Crystal	Symmetry	System	Method	Remark	Valence band maximum below the vacuum level [eV]
Ca$_{4}$PbTe$_{5}$	I4/mmm	(110)-oriented surface, film thickness 9.5 Å	DFT (LDA)	-	4.91
Th$_{2}$S$_{2}$SeH$_{2}$	R$\bar{3}$m	ultrathin sheet, 3-layer-thick film	r2SCAN+D3(BJ)	-	7.43
LaY3S6	P21/m	(010) surface, 6.0 Å film	DFT-HSE06	-	6.45
La2STe2	Cmc21	(010) surface, 8.8 Å film	N12-SX	-	4.20
CuC$_{4}$N$_{2}$H$_{4}$Cl$_{2}$	-	zinc replacing copper in a sheet, on 1 of 4 sublattice sites	DFT-HSE06	-	6.93
tetragonal zircon bismuth vanadate	-	(100)-oriented surface, film thickness 7.3 Å	DFT-HSE06	-	8.21
CsAuSe3	C2/c	(100) surface, 9.1 Å film	DFT-HSE06	-	5.21
YInSe2	R3m	(11-20) surface, 4.0 Å film	DFT-r2SCAN	-	5.49
Be$_{2}$ZnSe$_{3}$	Cc	(010)-oriented surface, film thickness 11.3 Å	HSEsol	-	6.42
In$_{2}$NAs	Pmc2$_{1}$	(110)-oriented surface, film thickness 10.1 Å	DFT-r2SCAN	-	5.19
LiMgCl$_{2}$Br	P2$_{1}$/m	(010)-oriented surface, film thickness 7.5 Å	DFT-r2SCAN	-	7.96
Bi$_{2}$Sb$_{4}$SeTe$_{8}$	Cm	ultrathin sheet, 2-layer-thick film	r2SCAN+D3(BJ)	doubtful	4.91